LiCaRuGa3 (R3m), +1.5% biaxial strain in the (0001) plane, other dimensions held | HSE06 | theoretical band gap: 0.00 eV
Nb2Ga (I4/mmm) | MS-PBEl | theoretical band gap: 0.00 eV
rhombohedral MgCd$_{6}$Se$_{5}$Te$_{2}$ (R3m) | GW (G₀W₀@r2SCAN) | theoretical band gap: 1.06 eV
orthorhombic ordered Hf$_{0.5}$Zr$_{0.5}$B$_{2}$ (Immm) | HSE06 | theoretical band gap: 0.00 eV
cubic MgNiAgIn intermetallic (F$\bar{4}$3m) | MS-B86bl | theoretical band gap: 0.00 eV
tetragonal TiPd$_{7}$ intermetallic (I4/mmm) | GGA-PBEsol | theoretical band gap: 0.00 eV
hexagonal Mn$_{3}$Ge, under uniaxial strain of -0.75% in the [0001] direction | HSE06 | theoretical band gap: 0.00 eV; vs experiment: unstrained Mn3Ge (phase not stated): band gap 0 eV (a metal, no gap)
cubic SbAlO$_{3}$ (Pm$\bar{3}$m) | MS2 | theoretical band gap: 1.09 eV
KRb2BiF6 (#146) | HISS | theoretical band gap: 6.82 eV
tetragonal ordered AlAs$_{0.2}$Sb$_{0.8}$ (I$\bar{4}$), 1.5 GPa | GW (G₀W₀@HSE06) | theoretical band gap: 1.87 eV
cubic V$_{6}$CuAu intermetallic (Pm$\bar{3}$) | optB88-vdW | theoretical band gap: 0.00 eV
monoclinic AgZnInSe$_{3}$ (silver zinc indium selenide) (Cm) | HSE06 | theoretical band gap: 0.95 eV
rhombohedral ordered AlP$_{0.5}$Sb$_{0.5}$ (R3m), (10$\bar{1}$0) in-plane biaxial strain of -4.5% | CAM-B3LYP | theoretical band gap: 3.19 eV
MgTe (R-3m), -2% uniaxial strain along [11-20] | MVS | theoretical band gap: 2.86 eV; vs experiment: unstrained MgTe (phase not stated): band gap 3.6 eV
Mo3CuAl2 (P2/m) | HSE06 | theoretical band gap: 0.00 eV
orthorhombic Na$_{2}$LiZr$_{3}$Rh$_{3}$Sn$_{3}$ (Imm2) | GGA-PBEsol | theoretical band gap: 1.27 eV